bare W(110) against amorphous Si₃N₄ having 4.3 NH₂ and 4.3 NH sites per nm², initial uptake of dicarbonyl(methylcyclopentadienyl)(nitrosyl)molybdenum after the inhibitor acetic acid (100 Pa; a layer with a one-molecule gap in each cell wherever it stays), P_prec = 10 Pa by transition-state theory on optB88-vdW//r2SCAN+rVV10 (no better than guessing on published processes) (remark: r2SCAN+rVV10 missed its lab check on sticking probabilities; first steps on ideal surfaces, not a film's selectivity; one patch of a glass that a learned potential made; the limits are for a further step that takes 1 s or no time; the slab has a lower form; this approach missed its lab check on selectivity; uptake on W(110) is rough) => lower bound on the uptake rate on W(110) relative to that on Si₃N₄ at 150 °C, as log10 -15.5, lower bound on the uptake rate on W(110) relative to that on Si₃N₄ at 250 °C, as log10 -13.3, lower bound on the uptake rate on W(110) relative to that on Si₃N₄ at 350 °C, as log10 -11.8, upper bound on log10 of the uptake-rate ratio, W(110) to Si₃N₄, at 150 °C -9.0, upper bound on log10 of the uptake-rate ratio, W(110) to Si₃N₄, at 250 °C -8.1, upper bound on log10 of the uptake-rate ratio, W(110) to Si₃N₄, at 350 °C -7.4